According to r2SCAN+rVV10, a surface Mo atom (bonded to 10 Mo, and to 2 C of the adsorbate; 0.2 Å above the adsorbate-free surface's top heavy atom; one of 2 alike) beside intact adsorbed MgCp2 on adsorbate-free Mo (110) facet (coverage 0.89 per nm²) (remark: partly dissociated, with a bond stretched by over 18%) has a lower end of the Mo–Mo bond-length range of 2.67 Å, a largest bonded Mo–Mo distance of 3.22 Å, a shortest Mo(surface)–C(adsorbate) bond length of 2.31 Å and a d_max(Mo–C) to the adsorbate of 2.53 Å.